Computed values

Crystal, Symmetry, Theory, Remark, Energy of mixing from IrSbSe and IrAsSe in the P213 structure [meV/atom]
Ir2SbAsSe2, P21, HSE06, doubtful: it includes the strain energy of another functional's geometry, 30.84